a-InGaZnO4 at a low density of 5.24 g/cm³, O atom (neighbours Zn at 1.84 Å (which has 4 O), In at 2.09 Å (5 O), In at 2.14 Å (5 O); 2.79 Å from the defect) at an O vacancy (charge +2; the missing O was bonded to 1 Ga and 3 Zn; nearest metals Zn at 1.8 Å, Ga at 2.0 Å, Zn at 2.8 Å, Zn at 2.8 Å and In at 3.5 Å), 1 eV broadening, energies calibrated against the measured ZnO peak / LAK with a full core hole on r²SCAN geometries (remark: not checked against measurements; a learned potential made the glass; includes a lasting rearrangement of the glass) / cross section at the 1st of 3 maxima in the O K-edge NEXAFS spectrum: 1.04 Mb / σ_abs at O K-edge peak 2 of 3: 0.59 Mb / peak absorption cross section σ_peak at the oxygen K edge (3rd peak out of 3): 0.55 Mb